Simulation summary

[r²SCAN] V3Ru4Ga [Pmmm]: ρλ figure of merit along the worst transport axis = 28.9 ×10⁻¹⁶ Ω m², current spin polarization = 35 %
[r²SCAN] NbPt9Ga2 [P4/mmm]: ρλ figure of merit along the worst transport axis = 23.2 ×10⁻¹⁶ Ω m²
[r²SCAN] TaMn3 [P3m1]: ρλ figure of merit along the worst transport axis = 49.2 ×10⁻¹⁶ Ω m²
[r²SCAN] Y3As2Se [P-3m1]: ρλ figure of merit along the worst transport axis = 37.7 ×10⁻¹⁶ Ω m²